ordered Mg0.4Zn0.6Te (Cm, #8), In_Zn defect (site 3 of 3), 1-in-9 replacement
functional: DFT (PBEsol)
remark: doubtful
substitution energy E_sub: 0.9 eV

MgCd2ZnTe4 (Amm2, #38), Bi_Te defect (next to 2 Cd, 1 Mg and 1 Zn), 1-in-16 replacement
functional: MACE-MPA-0 (machine-learned potential)
substitution energy E_sub: 1.5 eV

B2 BeCo, As_Be defect, 1-in-16 replacement
functional: r2SCAN meta-GGA
substitution energy E_sub: -0.4 eV

Sr6GaN5 (P6_3/mcm, #193), O_N defect (3-fold site), 1-in-10 replacement
functional: DFT (PBE)
substitution energy E_sub: -3.0 eV

SrPbNb2O6 (Fm-3m, #225), Sb_Pb defect, 1-in-4 replacement
functional: r2SCAN meta-GGA
remark: doubtful: the cell's symmetry or starting geometry may have kept it from a lower structure
substitution energy E_sub: 2.7 eV

WSiC2 (P6_3mc, #186), Nb_W defect, 1-in-8 replacement
functional: DFT (PBE)
substitution energy E_sub: -0.7 eV

ordered MoS1.75Se0.25 (Pm, #6), Re_Mo defect (site 3 of 4), 1-in-8 replacement
functional: PBE+D3(BJ)
substitution energy E_sub: 1.9 eV

IrAl2 (P4/mmm, #123), Zn_Al defect, 1-in-16 replacement
functional: SevenNet-l3i5 (machine-learned potential)
substitution energy E_sub: 0.3 eV

SrPbTi2O6 (I4mm, #107), Ga_Pb defect, 1-in-4 replacement
functional: PET-OMat-S (machine-learned potential)
substitution energy E_sub: 0.7 eV

Al2AsSb (R3m), Se substituting for Sb, 1 in 7
functional: PET-OMAD-S (machine-learned potential)
substitution energy E_sub: -1.2 eV

HfZrGe2O8 (I-4), Si substituting for Ge (site 2 of 2), 1 in 4
functional: PET-OMat-S (machine-learned potential)
substitution energy E_sub: -3.0 eV

HfVS4 (P-3m1, #164), Nb_Hf defect, 1-in-4 replacement
functional: PBE+D3(BJ)
substitution energy E_sub: 1.5 eV

Mo2SSe2Te (P3m1, #156), P_Te defect (site 2 of 2), 1-in-6 replacement
functional: DFT-LDA
remark: doubtful: it includes the strain energy of another functional's geometry
substitution energy E_sub: -0.1 eV

RuNiSi4 (P4/mmm, #123), Pd_Ru defect, 1-in-4 replacement
functional: r2SCAN meta-GGA
remark: doubtful: it includes the strain energy of another functional's geometry
substitution energy E_sub: 0.2 eV

SnSi2Ge3 (Pmn2_1, #31), Al_Si defect (site 1 of 2), 1-in-8 replacement
functional: PBEsol+SOC
remark: doubtful: it includes the strain energy of another functional's geometry
substitution energy E_sub: 0.2 eV

Ga2BP3 (Cc, #9), S_P defect (site 2 of 3), 1-in-18 replacement
functional: optB88-vdW
remark: doubtful: it includes the strain energy of another functional's geometry
substitution energy E_sub: 0.4 eV

β-silicon nitride (P6_3/m, #176), O_N defect (site 1 of 2), 1-in-24 replacement
functional: DFT (PBE)
remark: doubtful: it includes the strain energy of another functional's geometry
substitution energy E_sub: 1.4 eV

zinc-blende InSb (F-43m), Si substituting for In, 1 in 16
functional: r2SCAN meta-GGA
remark: doubtful
substitution energy E_sub: 1.4 eV

Fe3Sn (Fm-3m, #225), As_Sn defect, 1-in-8 replacement
functional: DFT (PBEsol)
substitution energy E_sub: -0.7 eV

SrPd2As2 (I4/mmm, #139), Ba_Sr defect, 1-in-5 replacement
functional: r2SCAN meta-GGA
substitution energy E_sub: 0.1 eV

TaSiC2 (P3m1, #156), Sb_Ta defect (site 1 of 2), 1-in-8 replacement
functional: MACE-MPA-0 (machine-learned potential)
substitution energy E_sub: 2.8 eV

Ba5Si3 (P4/ncc, #130), As_Si defect (next to 1 Si), 1-in-12 replacement
functional: DFT (PBEsol)
substitution energy E_sub: -1.4 eV

NbTi3C4 (R-3m, #166), N_C defect (next to 6 Ti), 1-in-16 replacement
functional: PET-OMat-S (machine-learned potential)
substitution energy E_sub: -2.0 eV

tantalum phosphide (TaP) (P-6m2, #187), Hf_Ta defect, -1.2% (0001) epitaxial strain, dopant fraction 1/18
functional: WC
remark: doubtful: it includes the strain energy of another functional's geometry
substitution energy E_sub: -0.2 eV